{"compound": "Ca2LaPd4Ga2", "space_group": "C2/m", "method": "r2SCAN meta-GGA", "reflectance (450 nm) [%]": 44, "reflectance (550 nm) [%]": 47, "reflectance (633 nm) [%]": 58, "reflectance (650 nm) [%]": 60}
{"compound": "Ba3CaCu", "space_group": "Pm-3m", "method": "r2SCAN meta-GGA", "reflectance (450 nm) [%]": 37, "reflectance (550 nm) [%]": 67, "reflectance (633 nm) [%]": 69, "reflectance (650 nm) [%]": 67}
{"compound": "MgIr", "space_group": "Cmmm", "method": "r2SCAN meta-GGA", "reflectance (450 nm) [%]": 52, "reflectance (550 nm) [%]": 55, "reflectance (633 nm) [%]": 59, "reflectance (650 nm) [%]": 59}
{"compound": "Zr12ZnAl3", "space_group": "P4/mmm", "method": "r2SCAN meta-GGA", "reflectance (450 nm) [%]": 56, "reflectance (550 nm) [%]": 56, "reflectance (633 nm) [%]": 56, "reflectance (650 nm) [%]": 57}
{"compound": "UCo4B", "space_group": "P6/mmm", "method": "r2SCAN meta-GGA", "reflectance (450 nm) [%]": 59, "reflectance (550 nm) [%]": 59, "reflectance (633 nm) [%]": 61, "reflectance (650 nm) [%]": 60}
{"compound": "Ba3Bi2F", "space_group": "Cmcm", "method": "r²SCAN+rVV10", "reflectance (450 nm) [%]": 33, "reflectance (550 nm) [%]": 34, "reflectance (633 nm) [%]": 29, "reflectance (650 nm) [%]": 28}
{"compound": "Mg6IrZn", "space_group": "I4/mmm", "method": "r2SCAN meta-GGA", "reflectance (450 nm) [%]": 70, "reflectance (550 nm) [%]": 70, "reflectance (633 nm) [%]": 72, "reflectance (650 nm) [%]": 71}
{"compound": "ZrAgZn", "space_group": "P6_3/mmc", "method": "r2SCAN meta-GGA", "reflectance (450 nm) [%]": 62, "reflectance (550 nm) [%]": 65, "reflectance (633 nm) [%]": 68, "reflectance (650 nm) [%]": 67}